Calculated properties

Compound; System; Method; Remark; Formation energy per metal atom (reference: bulk metal) [eV]
a 3-atom Co cluster on bare TiN(100); lowest form found, unreacted with the surface; r2SCAN+rVV10; "this method missed its lab check; the reference is hcp Co, though this method puts fcc lower"; 1.80